* BST50 (Amm2, no. 38), -0.5% equibiaxial strain in (010): DFT (PBEsol) calculated E_gap 2.01 eV [measured: Ba0.5Sr0.5TiO3 (alloy, Pm-3m): optical gap = 3.96 eV (film)]
* aluminum trichloride (C2/m, no. 12), +1% [010] uniaxial strain, lateral dimensions fixed: DFT-LDA calculated E_gap 4.89 eV